First-principles data

Task: estimate the r2SCAN+rVV10 result for ordered Rb1.5Li0.5ThTe3 (space group C2/m).
Answer: band centre from the valence band top (filled shells, Te 5s) -9.49 eV, electrons per atom (filled shells, Te 5p) 4.8 and band centre from the valence band top (filled shells, Te 5p) -1.12 eV

Q: What does r2SCAN+rVV10 give for Tl4Bi3MnS8 (space group R-3m)?
A: The site moments (Mn) is 4.27 μB.

Task: estimate the r2SCAN+rVV10 result for C26H18Mn4N20O10 (space group P-1).
Answer: formation energy -0.23 eV/atom

Q: What does r²SCAN give for Cu4 Nb1 Ru1 (space group F-43m)?
A: The volume is 12.6 Å³/atom.

Task: estimate the HSE result for TlCuHg2F8 (space group P-1).
Answer: theoretical band gap 0.69 eV

Q: What does r²SCAN give for Ir3 Nb2 Ni3 (space group Pmmm)?
A: The formation energy is -0.45 eV/atom.

Q: What does r2SCAN+rVV10 give for Cs1 Ni1 Pa1 Se3 (space group P2_1/m)?
A: The formation energy is -1.30 eV/atom.

Q: What does r²SCAN give for Au2 In5 Sc4 (space group P2/m)?
A: The elastic constant (C44) is 56.7 GPa, the elastic constant (C55) is 33.6 GPa, the elastic constant (C66) is 58.2 GPa, the elastic constant (C15) is -17.5 GPa, the elastic constant (C25) is -1.0 GPa and the elastic constant (C35) is 6.9 GPa.